Calculated properties

Crystal	Case	Functional	Remark	EB of occupied level 4 (numbered from the HOMO, degenerate levels grouped) [eV]	EB of occupied level 5 (numbered from the HOMO, degenerate levels grouped) [eV]
gaseous Cl2	name: chlorine	G0W0@ωB97X-D3(BJ)//ωB97X-D3(BJ)	not checked against measurements	24.2	28.8